{"compound": "OH-terminated α-cristobalite SiO2(101) with 4.9 single Si-OH groups per nm²", "system": "band of the Hf-S stretch of SH bonded to Hf (mixed with the torsion of SH bonded to Hf; one mode per cell) at the reacting site after the step O-HfI3* + H2S → O-HfI2(SH)* + HI (earlier: HfI4 binds at O-H and loses I as HI), simulation cell of 1.6 nm²", "method": "r2SCAN+rVV10", "remark": "the product may have lower forms", "average length of the bonds undergoing the stretching vibration [angstrom]": 2.467, "Cartesian interatomic force constant along the bond [eV/Å²]": 9.9}